Computed values

MoF<sub>6</sub>(ads) on bare β-phase Mo<sub>2</sub>N(001), coverage 0.69 × 10¹⁴ cm⁻², molecular state by vdW-DF2 (remark: partly dissociated, with a bond stretched by over 18%; the surface is metastable, as it has a lower form) -> shortest bond from adsorbate Mo to surface Mo 2.70 Å